At the r2SCAN ΔSCF on r2SCAN+rVV10 geometries level, a surface Co atom (bonded to 7 Si, and to B of the adsorbate; 0.4 Å below the adsorbate-free surface's top heavy atom) beside reacted BF3 (split into BF2 (on Co) and F (on Si)) on bare CoSi2(111), ending in a Si-Co-Si trilayer (coverage 0.91 per nm²) (remark: its lab check passed, but had no case like this; its calibration, in a metal, may not carry over; other products may be lower) shows a binding energy of the Co 2p3/2 photoemission line (zero at the Fermi level, calibrated using one measured line) of 778.59 eV. According to HSE06 on r2SCAN geometries, a Zn atom (bonded to 4 O at 1.88 to 2.37 Å) in amorphous InGaZnO4 of low density (5.24 g/cm³) (defect-free, quenched sample 7) (remark: such values missed their lab check; a learned potential made the glass) has a QCC C_Q for Zn-67 of 50.0 MHz. According to r2SCAN+rVV10, a 5-atom Mo cluster on TiN(111), with a full layer of O in the places of the next N, and H on one O in three (lowest-energy geometry found, no chemical reaction with the support) (remark: this method missed its lab check; rests on an intact structure that is metastable against reacting with the surface; an idealized termination) has an Eb/n relative to isolated adatoms (positive = attractive) of 1.86 eV, a detachment energy of one atom to an isolated adatom of 2.84 eV, an E/atom above the bulk metal of 2.88 eV, a per-atom atomisation energy of the adsorbed cluster into gas-phase atoms, leaving the clean slab of 3.11 eV and a splitting energy into 3-atom + 2-atom adsorbed clusters of 3.47 eV. At the r2SCAN on r2SCAN+rVV10 geometries level, a free-standing brookite TiO2 nanosheet with (100) faces and 6 cation layers (H2O adsorbed on both surfaces at 4 per 28 Å² each, indexed to lattice parameters 9.2, 5.4 and 5.1 Å) (remark: not checked against measurements; some molecules are loosely bound and turn easily; sensitive to the arrangement of H) shows an absolute value of the vacuum-level discontinuity across the film of 0.01 eV. According to PBE0-D3(BJ)/SMD//B3LYP-D4, F⁻-promoted hydrolytic cleavage of the Si–N bond of Si(OH)3-NHSiH3 (a cluster representing silicon nitride) in water (explicit solvation by 3 extra waters, 1 molar etchant, direct channel, not via an adduct) (remark: this method missed its lab check) has a ΔG of the reactant complex vs. separated reactants (25 °C) of 4.9 kJ/mol, a transition-state free energy relative to infinitely separated reactants at 25 °C (Si–O bond forms as Si–N bond breaks, with H transfer) of 75.6 kJ/mol and a product-complex free energy at 25 °C, referenced to the free reactants of -19.6 kJ/mol. At the r2SCAN+rVV10 level, polar orthorhombic (Pca21) Hf0.5Zr0.5O2 with Ga on 6.25% of the cation sites and compensating vacancies on 1.56% of the O sites (lattice-matched to the polar phase's (001) plane under -1% biaxial strain, own minimum-energy orientation, cation disorder from a single Hf15Zr15Ga2O63 SQS) shows an average effective coordination number of Ga of 5.1, an average bond length of Ga of 1.968 Å, an average effective coordination number of Hf of 6.7, an average bond length of Hf of 2.122 Å, an average effective coordination number of Zr of 6.6 and an average bond length of Zr of 2.130 Å. At the transition-state theory on optB88-vdW//r2SCAN+rVV10 level, the reaction MoCl5 → MoCl4* + Cl* at a full inhibitor layer of aniline (bound by aniline + OH* → C6H6N* + H2O; 4.2 per nm²), less one molecule per cell, on amorphous HfO2 with 6.7 OH per nm² (1.19 nm² cell, gas at 10 Pa) (remark: not checked against measurements; from a constrained structure, not a true saddle; in the adsorbed product the ligand only bridges to the surface; one patch of a glass that a learned potential made; the product can fall back, so it assumes a further step that takes 1 s; with estimated vibrations) shows a log10 of the site-normalized net reaction rate in s⁻¹ at 250 °C, with competing channels neglected of -3.3, a log10 of the site-normalized net reaction rate in s⁻¹ at 400 °C, with competing channels neglected of -5.5 and a log10 of the site-normalized net reaction rate in s⁻¹ at 550 °C, with competing channels neglected of -7.0. At the r2SCAN+rVV10 level, the band of the torsion of OH bonded to Ga (mixed with the skeletal bend at NH bonded to three Ga; 6 modes per cell) on GaN(10-10) fully covered with Ga–OH and N–H groups (one adsorbate per top-layer Ga or N) (cell area 1.0 nm²) (remark: not checked against measurements; less sure, as it couples to atoms that were held) shows an infrared intensity per cell for polarization perpendicular to the surface of 76 km/mol.